Computed values

Q: What does HSE12s give for ZrTiMoCu (No. 216)?
A: The electronic DOS in a window of about ±0.4 eV centered on the Fermi energy is 0.625 states/eV per atom.